DFT results

perturbation theory (r2SCAN) run on Sb2Te3 (Pnma), temperature: 600, bands: hse06, carriers: electrons, doping: 19 finished: electronic dielectric constant supplied to AMSET = 24.7
perturbation theory (r2SCAN) run on tetragonal NaMgBi (P4/nmm), temperature: 900, bands: hse06, carriers: holes, doping: 19 finished: electronic dielectric constant supplied to AMSET = 9.8